Calculated properties

r2SCAN+SOC predicts that O on the N site in GaTi4N2 in Cmcm, #63 (x_O = 12.5%) has a DOS within ~0.4 eV of EF of 0.469 states/eV per atom.
SevenNet-0 (machine-learned potential) predicts that the (110) IrMnCrSi surface in F-43m, #216 (8.2-Å-thick slab) has a surface energy per unit area of 1.47 J/m2.
HSE gives a (010) slab of strontium iron niobate (Sr2FeNbO6) in P21/c, #14 (5.6-Å-thick slab) (remark: not the ground state) an ionization energy of 4.95 eV.
HISS gives the (110) PdRu4Si5 surface in P4/mmm, #123 (6.2-Å-thick slab) a vacuum work function of 4.97 eV.